First-principles data

Crystal & Symmetry & System & Theory & Remark & Most positive stable charge [e] & Minimum stable charge q$_{min}$ [e] \\
\hline
MgZnSe$_{2}$ & P-4m2 & Pb$_{Mg}$ defect, ordered phase of the alloy & r²SCAN+rVV10 with HSE06 band edges & a further charge may be stable & 2 & 0.00 \\